SiCl3OCH3* → CH3O* + SiCl3* on Si-terminated NbSi2(10-12) by optB88-vdW//rev-vdW-DF2 (remark: not checked against measurements) -> reaction energy relative to isolated adsorbed species, without coadsorbate interactions -0.76 eV
dissociation of adsorbed CCHCHCCHO into adsorbed CCHCHCCO and H on Rh(211) by rev-vdW-DF2 (remark: not checked against measurements) -> reaction energy relative to isolated adsorbed species, without coadsorbate interactions -0.05 eV
the reaction Ta(NH3)Br* → TaBr* + NH3* on N-terminated ε-TaN(10-11) by optB88-vdW//rev-vdW-DF2 (remark: this method puts whole depositions too far uphill) -> reaction energy relative to isolated adsorbed species, without coadsorbate interactions -0.39 eV
H* + MoO2Cl2* → HCl* + MoO2Cl* on Si-terminated tetragonal MoSi2(112) by optB88-vdW//rev-vdW-DF2 (remark: this method puts whole depositions too far uphill; the surface itself rearranges) -> reaction energy relative to isolated adsorbed species, without coadsorbate interactions 0.80 eV
the reaction CH2CHCH* → CH2CHC* + H* on Ir(111) by rev-vdW-DF2 (remark: not checked against measurements) -> reaction energy relative to isolated adsorbed species, without coadsorbate interactions -0.20 eV
the reaction Zn(C2H5)(dmap)* → Zn(dmap)* + C2H5* on Ni(111), dmap: 1-dimethylamino-2-propoxide by optB88-vdW//rev-vdW-DF2 (remark: this method puts whole depositions too far uphill) -> reaction energy relative to isolated adsorbed species, without coadsorbate interactions -0.11 eV
H loss from SiH2OCH(CH3)2* to give SiHOCH(CH3)2* and H* on Si-terminated C49-TiSi2(021) (a axis shortest, b axis longest) by optB88-vdW//rev-vdW-DF2 (remark: not checked against measurements; the surface itself rearranges) -> reaction energy relative to isolated adsorbed species, without coadsorbate interactions -0.05 eV
the reaction CCHCHCHC* → CHCHC* + CHC* on Al-terminated γ-TiAl(110) by RPBE//rev-vdW-DF2 (remark: not checked against measurements) -> reaction energy relative to isolated adsorbed species, without coadsorbate interactions 0.70 eV
amorphous HfO2 with 6.7×10¹⁴ OH/cm², reaction AlMe3 → AlMe2* + Me* (AlMe3 = trimethylaluminium), 1.19 nm² surface unit cell by optB88-vdW//r2SCAN+rVV10 (remark: not checked against measurements; one patch of a glass that a learned potential made) -> ΔE_rxn (separated reactants → adsorbed products) -1.60 eV
dissociation of adsorbed NBN into adsorbed BN and N on Mo(110) by r2SCAN+rVV10//rev-vdW-DF2 (remark: not checked against measurements) -> reaction energy relative to isolated adsorbed species, without coadsorbate interactions -0.27 eV
amorphous MoO3 with 4.1 OH/nm² (model of the native oxide on Mo), reaction C3H9Si* + H2O → C3H10OSi + H* at a full inhibitor layer of (dimethylamino)trimethylsilane (bound by SiMe3(NMe2) + H* → SiC3H9* + C2H7N; 2.7 per nm²), 1.46 nm² surface unit cell by rev-vdW-DF2//r2SCAN+rVV10 (remark: r2SCAN+rVV10 missed its lab check on layers' densities and losses; one patch of a glass that a learned potential made) -> ΔE_rxn (separated reactants → adsorbed products) -0.32 eV, overall energy change of reaction from isolated reactants to isolated products 0.35 eV, E_des of the gaseous product 0.67 eV
dissociation of adsorbed HCOO into adsorbed CO2 and H on Ru(10-15) by optB88-vdW//rev-vdW-DF2 (remark: not checked against measurements) -> reaction energy relative to isolated adsorbed species, without coadsorbate interactions 0.21 eV
H* + WCl2* → HCl* + WCl* on Si-terminated tetragonal WSi2(112) by optB88-vdW//rev-vdW-DF2 (remark: this method puts whole depositions too far uphill) -> reaction energy relative to isolated adsorbed species, without coadsorbate interactions 1.47 eV
amorphous SiO2 with 4.1×10¹⁴ OH/cm², reaction OH* + PhCOOH → C7H5O2* + H2O (PhCOOH = benzoic acid), 1.45 nm² surface unit cell by HSE06-D3(BJ)//r2SCAN+rVV10 (remark: not checked against measurements; one patch of a glass that a learned potential made; the slab has a lower form) -> ΔE_rxn (separated reactants → adsorbed products) -0.93 eV, overall energy change of reaction from isolated reactants to isolated products -0.27 eV, E_des of the gaseous product 0.66 eV
fluorinated α-Al2O3(0001), with 15.3 F per nm², ligand transfer F* + AlCl(CH3)2 → CH3* + AlFCl(CH3), which hands CH3 to a top Al atom (originally bonded to 3 O and 3 F), 1.37 nm² cell by ωB97M-V//r2SCAN+rVV10 (remark: not checked against measurements; a surface atom is also pulled from its site) -> reaction energy from the separated reactants to the adsorbed products, before desorption 0.47 eV
CH3CH(CH2)CH3 transfer from adsorbed Ru(CH3CH(CH2)CH3)Cl3 to the Al-terminated RuAl(100) surface to leave adsorbed RuCl3 by r2SCAN+rVV10//rev-vdW-DF2 (remark: this method puts whole depositions too far uphill; a bond is so stretched that an adsorbate may be little more than its pieces) -> reaction energy relative to isolated adsorbed species, without coadsorbate interactions 0.66 eV